Computed values

BLYP+D3 run on AgLuS2 (#109) (remark: doubtful) finished: directional harmonic mean hole mass ⟨1/m_h*⟩⁻¹ = 0.508 mₑ
r2SCAN+rVV10 run on ordered Sn0.25Ge0.75Se0.75Te0.25 (#6), biaxially strained by -1.2% in the (001) plane finished: directional harmonic mean hole mass ⟨1/m_h*⟩⁻¹ = 0.348 mₑ, energy relative to the unstrained structure = 2.099 meV atom⁻¹, mean in-plane stress σ_∥ (positive = tensile) = -1.015 GPa
GGA-PBEsol run on SrHOCl (#186) (remark: doubtful) finished: directional harmonic mean hole mass ⟨1/m_h*⟩⁻¹ = 4.117 mₑ
revTPSS run on ZnCaO2 (#59) finished: directional harmonic mean hole mass ⟨1/m_h*⟩⁻¹ = 0.873 mₑ